Calculated properties

| Crystal | Symmetry | System | Functional | Remark | E$_f$ [eV] |
|---|---|---|---|---|---|
| Ti$_2$HfCN$_2$ | Imm2 | Ti$_\text{Hf}^{×}$ defect, 30-atom cell, from the pure elements | LAK | doubtful: it includes the strain energy of another functional's geometry | 0.0 |
| Hf$_4$ZrCN$_4$ | Cm | Vac$_\text{Hf}^{×}$ defect (site 2 of 4), 30-atom cell, from the pure elements | PET-OMat-S (machine-learned potential) | - | 4.6 |
| SbSeI (antimony selenoiodide) | Pnma | I$_\text{i}^{×}$ defect, 24-atom cell, from the pure elements | SevenNet-0 (machine-learned potential) | doubtful: it includes the strain energy of another functional's geometry | 1.7 |
| ZrNbCN | R3m | neutral Nb vacancy, 28-atom cell, from the pure elements | DFT-LDA | - | 4.3 |
| Hf3TiO8 | C222 | neutral Hf vacancy (site 2 of 2), 36-atom cell, from the pure elements | GGA-PBE | - | 16.7 |
| ordered In$_{0.5}$Al$_{0.5}$P | P3m1 | Al$_\text{P}^{×}$ defect (next to 4 Al), 32-atom cell, from the pure elements | PET-OMat-S (machine-learned potential) | - | 3.7 |
| Sn3Ge4Si3 | R3m | neutral Ge-on-Sn antisite (next to 1 Ge and 3 Si), 30-atom cell, from the pure elements | r²SCAN | doubtful: it includes the strain energy of another functional's geometry | -0.2 |
| PbSi4C5 | I-4 | neutral Si vacancy, 30-atom cell, from the pure elements | PET-OMat-S+D3(BJ) (machine-learned potential) | - | 7.8 |